Simulation summary

wurtzite aluminum nitride in P6_3mc, substitutional carbon impurity at the nitrogen site, 12.5% C by SCAN => net spin magnetic moment per cell 1 Bohr magnetons, maximum site-projected spin moment 0.345 Bohr magnetons
K4SnTe4 in P-43m, substitutional arsenic impurity at the tellurium site, 25% As by GGA-PBEsol => net spin magnetic moment per cell 1 Bohr magnetons, maximum site-projected spin moment 0.330 Bohr magnetons
MgZnO2 in Pmmn, substitutional sodium impurity at the magnesium site (site 2 of 2), 12.5% Na by DFT-LDA (remark: doubtful: the moment doesn't fit the electron count, so bands are partly filled on this k-mesh) => net spin magnetic moment per cell 0.875 Bohr magnetons, maximum site-projected spin moment 0.080 Bohr magnetons
Pb3GeSi3C5 in P3m1, neutral lead-site vacancy (site 1 of 3), 36-atom cell by HSE (remark: doubtful) => net spin magnetic moment per cell 0.500 Bohr magnetons, maximum site-projected spin moment 0.098 Bohr magnetons
half-Heusler TiPtGe, substitutional bismuth impurity at the germanium site, 1 in 8 by r²SCAN (remark: doubtful) => net spin magnetic moment per cell 0.478 Bohr magnetons, maximum site-projected spin moment 0.068 Bohr magnetons
InAl2P2As in P3m1, substitutional sulfur impurity at the phosphorus site (next to 4 Al), 1 in 8 by WC (remark: doubtful) => net spin magnetic moment per cell 0.004 Bohr magnetons, maximum site-projected spin moment 0.000 Bohr magnetons
Mg2SSe in P-4m2, neutral magnesium-site vacancy, 32-atom cell by BLYP => net spin magnetic moment per cell 2 Bohr magnetons, maximum site-projected spin moment 0.283 Bohr magnetons
Cu2ZnGeSe4 (copper zinc germanium selenide) in I-4, substitutional manganese impurity at the copper site (site 1 of 2), 10% Mn by GGA-PBE (remark: doubtful: the moment doesn't fit the electron count, so bands are partly filled on this k-mesh) => net spin magnetic moment per cell 4.266 Bohr magnetons, maximum site-projected spin moment 4.309 Bohr magnetons
LaY3O6 in P3m1, neutral yttrium-site vacancy (site 2 of 3), 30-atom cell by GGA-PBEsol => net spin magnetic moment per cell 3 Bohr magnetons, maximum site-projected spin moment 0.356 Bohr magnetons
wurtzite GaN in P63mc, C substituting for N, 1 in 18 by mBJ => net spin magnetic moment per cell 1 Bohr magnetons, maximum site-projected spin moment 0.298 Bohr magnetons
CdI2-type magnesium bromide, neutral magnesium-site vacancy, under -0.5% of biaxial strain in the (0001) plane, 27-atom cell by PBE+D3(BJ) => net spin magnetic moment per cell 2 Bohr magnetons, maximum site-projected spin moment 0.214 Bohr magnetons
HfZr2TiO8 in P2, substitutional arsenic impurity at the oxygen site (site 4 of 4), 12.5% As by HSE (remark: doubtful) => net spin magnetic moment per cell 0.333 Bohr magnetons, maximum site-projected spin moment 0.103 Bohr magnetons